r2SCAN predicts that a Zn atom (bonded to 4 O; 3.31 Å from the defect) at an O vacancy holding one H (charge +1; as H on metal; the missing O was bonded to 3 In and 1 Zn; nearest metals In at 1.8 Å, In at 2.5 Å, In at 2.8 Å, In at 2.9 Å and Zn at 3.0 Å) in amorphous InGaZnO4 of low density (5.53 g/cm³) (remark: such values missed their lab check; a learned potential made the glass) has a ⁶⁷Zn quadrupole coupling constant (C_Q) of -25.3 MHz and an EFG asymmetry parameter η of 0.73.